Simulation summary

CoAuTl2Al2(11-20) surface [R-3m, No. 166], 8.4 Å film
functional: GGA-PBE
avg. NN distance r_NN: 2.543 Å
geometric slab thickness excluding atomic radii: 6.451 Å
shortest interatomic distance: 2.364 Å

Ta2WVO8 [P2/m, No. 10]
functional: r2SCAN meta-GGA
net magnetization: 0.17 μB per atom

rutile germanium oxide(110) surface [P4_2/mnm, No. 136], 6.3 Å film
functional: revPBE+D3(BJ)
EA: 5.95 eV

CdZnAsPS6 [P1, No. 1]
functional: PBE+D3(BJ)
volume: 21.0 Å³ per atom

Nb8C7N [P-3m1, No. 164]
functional: GGA-PBEsol
remark: doubtful: it includes the strain energy of another functional's geometry
enthalpy of mixing ΔH_mix from the P63/mmc end members NbN and NbC: -8.022 meV per atom

Sc4SeTe5 [Cm, No. 8], two-dimensional crystal, 1 layer
functional: HSEsol
EA: 4.79 eV

protactinium dicarbide, (001)-oriented slab, about 9 Å thick, with Ge for the outermost C
functional: r2SCAN meta-GGA
E_vac − E_F: 4.96 eV

GeSi4C [P3m1, No. 156]
functional: optB86b-vdW
average DOS within approximately ±0.4 eV of the Fermi level: 0.124 states/eV per atom

Nb2WMo2(100) surface [C2/m, No. 12], 19.5 Å film
functional: GGA-PBEsol
average DOS within approximately ±0.2 eV of the Fermi level: 0.625 states/eV per atom

Mg4AsBr3Cl2 [P31m], neutral Br-on-Cl antisite, 30-atom cell
functional: HSE06@PBE
computed widest band gap in the vicinity of the Fermi level: 3.022 eV
computed energy gap between occupied and unoccupied states: 3.022 eV

ScGaIn2O6 [R3, No. 146]
functional: GGA-PBEsol
remark: doubtful: it includes the strain energy of another functional's geometry
formation energy from the elements: -2.10 eV per atom

half-Heusler titanium cobalt antimonide [F-43m, No. 216], neutral titanium vacancy, 24-atom cell, from the pure elements
functional: GGA-PBEsol
formation energy E_f: 4.05 eV